When Cd$_{2}$CrMoO$_{8}$ (cadmium chromium molybdenum oxide) in No. 119 is calculated with MACE-MPA-0 (machine-learned potential), the lowest zone-center optical phonon frequency (negative if imaginary) is -32.89 1/cm.
When Ni$_{3}$TeO$_{6}$ in No. 146 (spins ferromagnetic) is calculated with r2SCAN, the net magnetic moment μ is 0.60 μB/atom.
When Cd4SSe2Te in C2/m is calculated with PBEsol, the ρ$_{calc}$ is 7.005 g/cm^3, the mean nearest-neighbour distance is 2.755 Å, the cell length a is 13.32 Å, the lattice constant b is 3.967 Å, the cell length c is 6.999 Å and the angle β between the conventional lattice vectors a and c is 100.4 deg.
When Cu$_{2}$Sc$_{3}$GaO$_{8}$ (copper scandium gallium oxide) in No. 166 is calculated with PBEsol+U, the net magnetic moment μ is 0.14 μB/atom.
When CdAuP$_{3}$ (cadmium gold phosphide) in No. 12 (-3% biaxial strain in the (010) plane, other dimensions held) is calculated with PBE+D3(BJ) (remark: doubtful: it includes the strain energy of another functional's geometry), the strain energy is 19.99 meV atom⁻¹.
When La$_{3}$Si$_{2}$N$_{3}$O$_{4}$ in No. 119 is calculated with PET-OMAD-S (machine-learned potential), the volume per atom is 11.9 Å3/atom.
When ordered Sn$_{0.5}$Si$_{0.5}$O$_{2}$ in No. 216 is calculated with SevenNet-0+D3(BJ) (machine-learned potential), the lowest zone-center optical phonon frequency (negative if imaginary) is -119.7 1/cm.
We ran rigid-ion Morse (force field) on SrCaTi2O6 in Cmmm (+2% biaxial strain in the (001) plane) and found that its volume per atom is 12.0 Å3/atom.